First-principles data

MACE-MPA-0 (machine-learned potential) gives Sr2HfZrO6 (Pmm2) a lowest optical phonon at the zone centre (negative if imaginary) of 44.53 cm⁻¹.
SevenNet-l3i5 (machine-learned potential) gives Pb2ZrSnO6 (I4mm) a lowest optical phonon at the zone centre (negative if imaginary) of -86.62 cm⁻¹.